DFT results

According to DFT-PBEsol, ZnAl6SiN8 (P-42m) has a mean electron mass of 0.47 m_e.
At the LDA (VWN) level, NaIn2I3 (Immm) shows a hole mass (harmonic mean over directions) of 0.470 m_e.
According to rVV10, CuC2P3 (Cmcm) has a lowest optical phonon at the zone centre (negative if imaginary) of 15.52 cm⁻¹.
According to DFT-PBEsol, K2HfRuO6 (Fm-3m) (remark: doubtful; without LO-TO splitting) has a top optical phonon of 839 cm-1.
At the DFT-r2SCAN level, ordered In2.5Ga0.5S4 (I-4) (-1% axial strain in the [110] direction) shows a density of states within about 0.4 eV of the Fermi level of 0.250 states/eV per atom, an energy relative to the unstrained cell of 0.517 meV/atom and a uniaxial stress, positive in tension of -0.689 GPa.
At the DFT-r2SCAN level, InAlGaAs2P (Cm) shows a mean electron mass of 0.13 m_e.
According to DFT (LDA), LaAg2Al2 (I4/mmm) has a volume of 20 Å³/atom.
At the r²SCAN+D3(BJ)-ATM level, TiO2(B) (+1.5% strain along the [001] axis, no transverse cell relaxation) shows a mean electronic relative permittivity of 5.525 and a long-wavelength refractive index (mean over directions) of 2.351. Experiment gives unstrained TiO2 (anatase, I41/amd) a refractive index of 2.52 (mean index). Experiment gives unstrained TiO2 (rutile, P42/mnm) an electronic permittivity of 7.37 (weighted mean over directions).
According to DFT-PBEsol, Na3AuO (Pm-3m) has a hole mass (harmonic mean over directions) of 0.611 m_e, a shear modulus (Hill average) of 21.91 GPa, a Young's modulus (Hill average) of 54.34 GPa, an elastic constant C11 of 70.00 GPa and an elastic constant C12 of 17.30 GPa.
According to HISS, WRu3Co2 (P-6m2) has a net moment of 1.2 μB/atom.
At the HSE06+D3(BJ) level, Cu2SiO3 (Cmc21) (-1.6% (100) biaxial strain) (remark: without LO-TO splitting) shows a top optical phonon of 1155 cm-1.
According to r²SCAN+SOC, KLi2F3 (Immm) has a theoretical smallest direct gap of 8.214 eV.
According to Stillinger-Weber (force field), Hg4ZnSTe4 (Cm) has an elastic Debye temperature of 153.1 K.
According to DFT-PBEsol, ScPt5Si (P4/mmm) (remark: without LO-TO splitting) has a top optical phonon of 379 cm-1.
At the HSE06+D3(BJ) level, InS (P-6m2) (remark: doubtful: it includes the strain energy of another functional's geometry) shows an energy of formation of -0.7 eV/atom. Measurements on InS (Pnnm) find a formation enthalpy of -133.9 kJ/mol (298 K).
According to DFT-HSE06, RuCo2GeSi2 (P4mm) has a lowest optical phonon at the zone centre (negative if imaginary) of 99.19 cm⁻¹.
According to DFT-HSE06, Pd2AuInSn (P3m1) (remark: doubtful: it includes the strain energy of another functional's geometry) has an energy of formation of -0.5 eV/atom.
According to DFT-HSE06, Ru2Cu2Co (Immm) (remark: doubtful: it relaxed to a cell whose proportions differ from the given one's by over 8%) has a theoretical band gap of 0.0 eV.
According to RPA@r²SCAN, Pb2AlNbO6 (I4/m) (remark: doubtful: it includes the strain energy of another functional's geometry) has an energy of formation of -2.4 eV/atom.
According to DFT-r2SCAN, CdPbGeO4 (Pmc21) (-0.8% (100) biaxial strain) has a volume of 14 Å³/atom.
At the DFT-PBEsol level, MgSc2Se2Te2 (P1) (on the lattice of MgGa2Se2Te2) shows a lowest optical phonon at the zone centre (negative if imaginary) of 46.93 cm⁻¹, a mean electronic relative permittivity of 7.639 and a long-wavelength refractive index (mean over directions) of 2.764.
According to rVV10, ordered Hf0.2Zr0.8S2 (C2/m) has a theoretical band gap of 0.8 eV.
At the MACE-MPA-0 (machine-learned potential) level, Y2Zn (I4/mcm) shows a lowest optical phonon at the zone centre (negative if imaginary) of 45.14 cm⁻¹.
According to PET-OMat-S (machine-learned potential), In5GaP2Bi4 (C2) (fixed In5GaAs2Bi4 cell) has a lowest optical phonon at the zone centre (negative if imaginary) of 29.22 cm⁻¹.